trinickel aluminide (space group Pm-3m), I_i defect, I on the Al site with the host atom pushed off it, p(HI) = p(H2) = 1 bar, assuming no compound formation by DFT (r2SCAN) (remark: not checked against measurements; run without spin, though r2SCAN would give the crystal moments; the lowest interstitial has a host atom off its site, which may take a high barrier to reach; in the undisturbed crystal it would dissolve less, bind to vacancies much more strongly and perhaps move faster; the small cell strains the interstitial, raising its energy) → log10 of the equilibrium concentration of dissolved I in atoms per host atom at 100 °C -93.6, log10 of the equilibrium concentration of dissolved I in atoms per host atom at 400 °C -53.7, log10 of the equilibrium concentration of dissolved I in atoms per host atom at 800 °C -35.0
aluminum (space group Fm-3m), I_i defect, I kicks out one Al and occupies its site, I2 partial pressure of 1 bar, neglecting compound formation by RPBE on rescaled r²SCAN geometries (remark: not checked against measurements; the small cell strains the interstitial, raising its energy) → log10 of the equilibrium concentration of dissolved I in atoms per host atom at 100 °C -82.5, log10 of the equilibrium concentration of dissolved I in atoms per host atom at 400 °C -47.2, log10 of the equilibrium concentration of dissolved I in atoms per host atom at 800 °C -30.8
Ni3Si (space group Pm-3m), interstitial I, I takes a site of Si and pushes that atom out, under 1 bar each of HI and H2, if no compound forms by RPBE on rescaled r²SCAN geometries (remark: not checked against measurements; the lowest interstitial has a host atom off its site, which may take a high barrier to reach; the whole cell distorts with the interstitial, so it may depend much on the cell's size; the small cell strains the interstitial, raising its energy) → log10 of the equilibrium concentration of dissolved I in atoms per host atom at 100 °C -102.5, log10 of the equilibrium concentration of dissolved I in atoms per host atom at 400 °C -58.7, log10 of the equilibrium concentration of dissolved I in atoms per host atom at 800 °C -38.2